G₀W₀@r²SCAN gives hexagonal Li7O2N (P6_3/mmc) (start: r²SCAN) a minimum direct G0W0 band gap (r2SCAN starting point) of 4.95 eV and an energy of the minimum direct gap above Eg in r²SCAN-based G₀W₀ of 0.21 eV. G₀W₀@r²SCAN predicts that triclinic HCl8As (P-1) (start: r²SCAN) has a minimum direct G0W0 band gap (r2SCAN starting point) of 3.57 eV and an energy of the minimum direct gap above Eg in r²SCAN-based G₀W₀ of 0.04 eV. G₀W₀@r²SCAN predicts that vacancy-ordered double perovskite Cs2TeBr6 (Fm-3m) (start: r²SCAN) has a minimum direct G0W0 band gap (r2SCAN starting point) of 3.69 eV and an energy of the minimum direct gap above Eg in r²SCAN-based G₀W₀ of 0.34 eV. G₀W₀@r²SCAN predicts that Na2GeO3 (Cmc21) (start: r²SCAN) has a minimum direct G0W0 band gap (r2SCAN starting point) of 6.58 eV and an energy of the minimum direct gap above Eg in r²SCAN-based G₀W₀ of 0.25 eV. G₀W₀@r²SCAN gives K2AgSb (Cmcm) (start: r²SCAN) a minimum direct G0W0 band gap (r2SCAN starting point) of 2.26 eV and an energy of the minimum direct gap above Eg in r²SCAN-based G₀W₀ of 0.23 eV. G₀W₀@r²SCAN gives orthorhombic BaB2O4 (BBO) (Aea2) (start: r²SCAN) a minimum direct G0W0 band gap (r2SCAN starting point) of 7.69 eV and an energy of the minimum direct gap above Eg in r²SCAN-based G₀W₀ of 0.07 eV. G₀W₀@r²SCAN predicts that Ba5Mg2Th2O11 (I4/mmm) (start: r²SCAN) has a minimum direct G0W0 band gap (r2SCAN starting point) of 4.11 eV and an energy of the minimum direct gap above Eg in r²SCAN-based G₀W₀ of 0.15 eV. G₀W₀@r²SCAN predicts that ZnSi2S5 (C222) has a minimum direct G0W0 band gap (r2SCAN starting point) of 4.55 eV and an energy of the minimum direct gap above Eg in r²SCAN-based G₀W₀ of 0.26 eV.